First-principles data

Task: estimate the r²SCAN result for CaOs4Sb12 skutterudite.
Answer: formation energy -0.16 eV/atom

Q: What does r²SCAN's bands fitted to HSE06's (with spin-orbit coupling) give for chalcopyrite CdSnP2 [I-42d] (temperature: 900, bands: hse06, doping: 19)?
A: The band gap of the bands used, in HSE06 with spin-orbit coupling, negative for an overlap is 1.19 eV.